First-principles data

Task: estimate the DFT (r2SCAN) result for orthorhombic BaAgZnIn2 (No. 44).
Answer: absorption of a small sphere in water (400 to 700 nm) 20 μm²/μm³ and absorption of a small sphere in water (700 to 1350 nm) 5.7 μm²/μm³

Q: What does DFT (r2SCAN) give for monoclinic NaLiPuO3 (No. 11)?
A: The site moments (Pu) is 3.45 μB.

Task: estimate the r²SCAN+rVV10 shifted to the HSE06 gap result for monoclinic BiTeSe (No. 12).
Answer: refractive index at long wavelengths 4.29, electronic permittivity 18.4, refractive index at 589 nm 4.34, birefringence at long wavelengths 1.630, birefringence at 589 nm 1.018 and onset of direct absorption at 1 per μm 0.76 eV

Q: What does DFT (r2SCAN) give for monoclinic Rb3Sr(PO4)2 (No. 12)?
A: The magnetisation is 0.049 T.

Task: estimate the r²SCAN+U+rVV10 result for Ag3MnBr8 (C2/m).
Answer: states at the Fermi level 0.46 per eV per atom

Task: estimate the DFT (r2SCAN) result for orthorhombic K2ZrTiO5 (No. 36).
Answer: energy above hull 60 meV/atom, cohesive energy 5.88 eV/atom and density 3.59 g/cm³

Task: estimate the r²SCAN+SOC result for CdIn2Se4 (P-42m).
Answer: valence spin splitting 0.00 meV, valence spin splitting coefficient α 0.06 eV Å and conduction spin splitting 0.00 meV

Q: What does DFT (r2SCAN) give for tetragonal Na2SrTa2O7 (No. 139)?
A: The electrons per atom (filled shells, Ta 5d) is 2.4, the band centre from the valence band top (filled shells, Ta 5d) is -3.79 eV, the electrons per atom (filled shells, O 2p) is 5.0 and the band centre from the valence band top (filled shells, O 2p) is -2.28 eV.

Task: estimate the DFT (r2SCAN) result for Ta3Nb4In (P4/mmm).
Answer: mean Bader basin volume (Ta) 19.1 Å³, mean Bader basin volume (Nb) 17.4 Å³ and mean Bader basin volume (In) 20.4 Å³

Q: What does DFT (r2SCAN) give for trigonal Ba3GaSb2O9 (No. 164)?
A: The nearest neighbours (Sb–O) is 2.02 Å, the nearest neighbours (Ga–O) is 2.04 Å and the nearest neighbours (Ba–O) is 2.88 Å.

Q: What does DFT (r2SCAN) give for orthorhombic Mg11Pd4Pt9 (No. 65)?
A: The plasma frequency is 4.87 eV, the rms Fermi velocity is 8.06 ×10⁵ m/s, the resistivity times mean free path is 17.5 ×10⁻¹⁶ Ω m², the lowest plasma frequency is 3.93 eV, the highest plasma frequency is 6.19 eV and the resistivity times mean free path along best axis is 10.8 ×10⁻¹⁶ Ω m².

Q: What does DFT (r2SCAN) give for Sc6MgTe2 (P-62m)?
A: The unscreened plasma energy of free electrons is 2.23 eV, the least unscreened plasma energy over polarisations is 1.49 eV, the lowest plasmon is 14.71 eV, the plasmonic quality −ε1/ε2 at 633 nm is 0.12, the sunlight absorbed by an opaque piece is 50 % and the daylight through a 10 nm film is 37 %.

Task: estimate the r²SCAN+rVV10 shifted to the HSE06 gap result for LiGa4I5 (I4).
Answer: refractive index at long wavelengths 2.70, electronic permittivity 7.30, refractive index at 589 nm 3.10, birefringence at long wavelengths 0.059, birefringence at 589 nm 0.152 and onset of direct absorption at 1 per μm 2.26 eV

Task: estimate the DFT (r2SCAN) result for Sc2AuSe (R-3m).
Answer: electrons per atom (filled shells, Sc 3d) 1.9, band centre from the Fermi level (filled shells, Sc 3d) -2.49 eV, electrons per atom (filled shells, Au 5d) 9.6, band centre from the Fermi level (filled shells, Au 5d) -5.12 eV, electrons per atom (filled shells, Se 4p) 4.8 and band centre from the Fermi level (filled shells, Se 4p) -4.58 eV

Q: What does DFT (r2SCAN) give for hexagonal La3NiGa3Sn2 (No. 189)?
A: The plasma frequency is 2.93 eV, the rms Fermi velocity is 3.62 ×10⁵ m/s, the resistivity times mean free path is 22.6 ×10⁻¹⁶ Ω m², the lowest plasma frequency is 2.87 eV, the highest plasma frequency is 2.95 eV and the resistivity times mean free path along best axis is 22.5 ×10⁻¹⁶ Ω m².

Q: What does DFT (r2SCAN) give for tetragonal TiTaIn2 (No. 123)?
A: The unscreened plasma energy of free electrons is 3.51 eV, the least unscreened plasma energy over polarisations is 2.69 eV, the lowest plasmon is 14.64 eV, the sunlight absorbed by an opaque piece is 46 %, the daylight through a 10 nm film is 26 % and the width of hyperbolic range is 0.00 eV.

Task: estimate the DFT (r2SCAN) result for tetragonal LaCu9Al2 (No. 141).
Answer: states at the Fermi level per eV per atom of its element (La 5d) 1.33, states at the Fermi level per eV per atom of its element (La 4f) 0.10, states at the Fermi level per eV per atom of its element (Cu 3d) 0.13 and states at the Fermi level per eV per atom of its element (Al 3p) 0.74

Task: estimate the r²SCAN+rVV10 result for orthorhombic Sr2MnAs2 (No. 72).
Answer: elastic constant (C11) 71.5 GPa, elastic constant (C12) 41.8 GPa, elastic constant (C13) 31.7 GPa, elastic constant (C22) 89.9 GPa, elastic constant (C23) 22.2 GPa and elastic constant (C33) 97.0 GPa

Q: What does DFT (r2SCAN) give for Ta4FeNi (P4/mcc)?
A: The energy of formation is -0.14 eV/atom.

Task: estimate the DFT (r2SCAN) result for cubic ScZrZnGa (No. 216).
Answer: volume 18.4 Å³/atom

Task: estimate the r²SCAN+rVV10 result for orthorhombic BaH2I (No. 69).
Answer: mean Bader charge (Ba) 1.47 e, mean Bader charge (H) -0.36 e and mean Bader charge (I) -0.74 e

Q: What does r²SCAN+U give for monoclinic MnFeNb4O12 (No. 4)?
A: The volume is 11.7 Å³/atom.

Task: estimate the r²SCAN+U shifted to the HSE06 gap result for monoclinic Ti3O5 (No. 13).
Answer: refractive index at long wavelengths 2.49, electronic permittivity 6.19, refractive index at 589 nm 2.87, birefringence at long wavelengths 0.189, birefringence at 589 nm 0.257 and onset of direct absorption at 1 per μm 1.77 eV
Experiment gives Ti3O5 (C2/m) a refractive index of 2.19 (at 589 nm, least principal value).

Task: estimate the r²SCAN+rVV10 result for tetragonal KSn2I5 (No. 140).
Answer: mean Bader charge (K) 0.85 e, mean Bader charge (Sn) 0.99 e and mean Bader charge (I) -0.57 e